Calculated properties

When a substitutional As impurity at the P site (site 2 of 2) in Mn<sub>2</sub>P (P-62m, No. 189) (16.7% As-doped) is calculated with DFT (PBE), the average distance from the dopant site to its 9 nearest neighbors is 2.410 Å and the per-atom volume change ΔV/V<sub>0</sub> is 2.731 %.